DFT results

one adsorbed B atom on the bare (10-10) surface of GaN / HSE06//r2SCAN+rVV10 (remark: the same calculation in r2SCAN+rVV10 missed its lab check on barriers; the adatom is metastable, as it's lower once it enters or rearranges the surface; it may sink or react before it hops) / lowest hopping diffusion barrier: 1.482 eV / adatom migration barrier for hopping in the second most favorable direction: 3.710 eV
a single H adatom on Rh(110) / r2SCAN+rVV10 (remark: this method missed its lab check on barriers; the slab's magnetism may be an artefact) / lowest hopping diffusion barrier: 0.181 eV
isolated Al(ads) on biaxially strained Au(111) (ε = −1.5%, compressive) / RPBE (remark: not checked against measurements) / lowest hopping diffusion barrier: 0.070 eV / exchange diffusion barrier with a surface atom: 0.094 eV
isolated platinum adatom supported on monolayer hexagonal BN / rev-vdW-DF2 (remark: the same calculation in r2SCAN+rVV10 missed its lab check on barriers) / lowest hopping diffusion barrier: 0.725 eV
Ru adatom on pseudomorphic 2 ML Rh/Cu(111) / r2SCAN+rVV10 (remark: not checked against measurements; a lower site may have been missed; the adatom is metastable, as it's lower once it enters or rearranges the surface; a lower route may have been missed; the adatom is partly embedded, or the surface buckles under it; probably depends on the cell's size; functionals disagree on its spin; the slab's magnetism may be an artefact; the added element's arrangement is assumed) / lowest hopping diffusion barrier: 0.285 eV / adatom migration barrier for hopping in the second most favorable direction: 0.394 eV
isolated Al(ads) on biaxially strained Ta(110) (ε = −1.5%, compressive) / PBEsol (remark: not checked against measurements) / lowest hopping diffusion barrier: 0.334 eV
one Au adatom on strained Ag(111) (εxx = εyy = +3%) / PBEsol (remark: not checked against measurements) / lowest hopping diffusion barrier: 0.097 eV
one adsorbed B atom on the bare (100) surface of TaC / rev-vdW-DF2 (remark: the same calculation in r2SCAN+rVV10 missed its lab check on barriers) / lowest hopping diffusion barrier: 0.321 eV
one adsorbed Co atom on the bare (110) surface of InAs / PBEsol (remark: the same calculation in r2SCAN+rVV10 missed its lab check on barriers; a lower site was missed; the adatom is metastable, as it's lower once it enters or rearranges the surface; it may sink or react before it hops; it lies within the top layers, so is no ordinary adatom) / lowest hopping diffusion barrier: 0.324 eV
W adatom on pseudomorphic 2 ML Mo/Ru(0001) / PBEsol (remark: not checked against measurements; the adatom is partly embedded, or the surface buckles under it; the added element's arrangement is assumed) / lowest hopping diffusion barrier: 0.373 eV / adatom migration barrier for hopping in the second most favorable direction: 0.375 eV
isolated Ru atom on a single MoTe2 layer / rev-vdW-DF2 (remark: the same calculation in r2SCAN+rVV10 missed its lab check on barriers; the adatom is metastable, as it's lower once it enters or rearranges the surface) / lowest hopping diffusion barrier: 0.943 eV
lone Pt ad-atom on W(100) / RPBE (remark: the same calculation in r2SCAN+rVV10 missed its lab check on barriers) / lowest hopping diffusion barrier: 0.664 eV / adatom migration barrier for hopping in the second most favorable direction: 0.682 eV / exchange diffusion barrier with a surface atom: 1.268 eV
lone O ad-atom on Pd(100) / r2SCAN+rVV10 (remark: this method missed its lab check on barriers; the slab's magnetism may be an artefact) / lowest hopping diffusion barrier: 0.299 eV
a single Al adatom on Al(111) with Mn in a quarter of its top layer / r2SCAN+rVV10 in VASP (remark: not checked against measurements; the adatom is metastable, as it's lower once it enters or rearranges the surface; the adatom is partly embedded, or the surface buckles under it; the added element's arrangement is assumed) / lowest hopping diffusion barrier: 2.648 eV
isolated W(ads) on biaxially strained Ir(111) (ε = −1.5%, compressive) / PBEsol (remark: not checked against measurements) / lowest hopping diffusion barrier: 0.646 eV
one Na adatom on Si(111):H (one H on each surface Si) / HSE06//r2SCAN+rVV10 (remark: the same calculation in r2SCAN+rVV10 missed its lab check on barriers; the program warned about an electronic state) / lowest hopping diffusion barrier: 0.169 eV
lone F ad-atom on Zr(0001) / r2SCAN+rVV10 (remark: this method missed its lab check on barriers; the slab's magnetism may be an artefact) / lowest hopping diffusion barrier: 0.450 eV
isolated Bi adatom on θ-TaN (0001) whose next N sites are all taken by NH / RPBE (remark: the same calculation in r2SCAN+rVV10 missed its lab check on barriers; it may desorb before it hops; it has partly or wholly broken a bond of the surface; an idealized termination) / lowest hopping diffusion barrier: 1.197 eV
one Ir adatom on strained Pt(111) (εxx = εyy = +1.5%) / PBEsol (remark: not checked against measurements; functionals disagree on its spin) / lowest hopping diffusion barrier: 0.515 eV
a single C adatom on Zn(0001) / RPBE (remark: the same calculation in r2SCAN+rVV10 missed its lab check on barriers; the adatom is partly embedded, or the surface buckles under it) / lowest hopping diffusion barrier: 0.457 eV
lone W ad-atom on Nb(100) / RPBE (remark: the same calculation in r2SCAN+rVV10 missed its lab check on barriers) / lowest hopping diffusion barrier: 1.390 eV / exchange diffusion barrier with a surface atom: 1.867 eV
lone Pb adatom on TiN(111) with a complete NH adlayer where the next N atoms would sit / rev-vdW-DF2 (remark: the same calculation in r2SCAN+rVV10 missed its lab check on barriers; an idealized termination) / lowest hopping diffusion barrier: 0.340 eV
a single O adatom on Os(0001) / RPBE (remark: the same calculation in r2SCAN+rVV10 missed its lab check on barriers) / lowest hopping diffusion barrier: 0.667 eV
isolated Mo adatom on a 1T-ZrS2 monolayer / rev-vdW-DF2 (remark: the same calculation in r2SCAN+rVV10 missed its lab check on barriers; assumes that the spin changes freely along the path) / lowest hopping diffusion barrier: 1.546 eV
isolated N adatom on a 1T-PtS2 monolayer / PBEsol (remark: the same calculation in r2SCAN+rVV10 missed its lab check on barriers; the adatom is metastable, as it's lower once it enters or rearranges the surface; it may sink or react before it hops) / lowest hopping diffusion barrier: 1.570 eV
Pt₁ on bare wurtzite ZnO(10-10) / HSE06//r2SCAN+rVV10 (remark: the same calculation in r2SCAN+rVV10 missed its lab check on barriers; the adatom is metastable, as it's lower once it enters or rearranges the surface) / lowest hopping diffusion barrier: 0.775 eV / adatom migration barrier for hopping in the second most favorable direction: 1.499 eV